- CaAl2Si2-type BaCd2As2: PBEsol elastic constant C33 85.68 GPa, elastic constant C44 24.51 GPa, Poisson's ratio (Hill average) 0.264, longitudinal speed of sound in a polycrystal 3.754 km/s, transverse speed of sound in a polycrystal 2.125 km/s, elastic Debye temperature 235.7 K